Calculated properties

Within CCSD(T)//PBE0-D3(BJ), the gas-phase reaction WCl6 + HF → WFCl5 + HCl (remark: not checked against measurements; the barrier from the reactants' complex may be much higher) is found to have an apparent enthalpy barrier of the single step at 298 K, relative to infinitely separated reactants of 90.6 kJ/mol.

Within r2SCAN-D4/SMD//B3LYP-D4, Si-O scission by OH⁻(aq) in Si(OH)₃-OSn(OH)₃ (Sn silicate cluster) (3 further explicit waters, etchant at 1 mol/L, associative path) (remark: this method missed its lab check; the change with temperature is unreliable; the metal has fewer neighbors than in many solids, so may react far more easily than its film; the metal may hold too few waters; forms with a further bridge, which can be much lower, were left out) is found to have a log10 k (Eyring, per bond, k in s⁻¹, 80 °C, 1 M etchant) of -0.2.